First-principles data

- exit-channel complex of the gas-phase Ga(C2H5)F2 + Zn(C2H5)2 → Ga(C2H5)2F + Zn(C2H5)F ligand exchange, singlet: ωB97X-D3(BJ) Ga-F distance (bond that the reaction breaks) 1.95 Å, Ga-F Mayer bond order (bond that the reaction breaks) 0.44, Zn-C distance (bond that the reaction breaks) 4.13 Å, Zn-C Mayer bond order (bond that the reaction breaks) 0.00, Ga-C distance (bond that the reaction forms) 1.96 Å, Ga-C Mayer bond order (bond that the reaction forms) 1.03